## tetragonal Ca$_{2}$Ag$_{3}$ZnSn$_{4}$ (space group No. 115), Sn-119 Moessbauer spectrometry
r2SCAN results
average isomer shift relative to CaSnO$_{3}$ or SnO$_{2}$: 1.99 mm/s